Calculated properties

Crystal & Space group & System & Functional & Calculated band gap [eV] \\
\hline
Cu4PtZn2 & R3m & with the lattice vectors of NiZn2Cu4 & r2SCAN meta-GGA & 0.00 \\